First-principles data

TiNiGa (space group P-62m)
functional: HSE06
density of states within about 0.2 eV of the Fermi level: 0.348 states/eV per atom